Simulation summary

1. pristine (-111) facet of m-ZrO2, Cl atom (bonded to Si; Cl-Si 2.21 Å) of intact adsorbed Si2Cl6, θ = 0.75 nm⁻²: PBEsol ΔSCF on r2SCAN+rVV10 geometries (remark: its lab check passed, but had no case like this; at best metastable, as a reacted form is lower) Cl 2p3/2 core-level binding energy (CLBE, from the surface's pre-adsorption vacuum level, aligned to one measured peak) 203.32 eV
2. 4H-silicon carbide, carbon–scandium defect pair (C_i–Sc_Si), most stable geometry for each charge state: DD-r2SCAN (remark: not checked against measurements) lowest principal value of the force dipole tensor at defect charge q = 0 (positive when it dilates the crystal) 10.6 eV, intermediate eigenvalue of the elastic dipole tensor in charge state 0 (positive for lattice expansion) 29.8 eV, P_1 in the 0 charge state (elastic dipole principal values ordered P_1 ≥ P_2 ≥ P_3, positive for dilatation of the crystal) 46.3 eV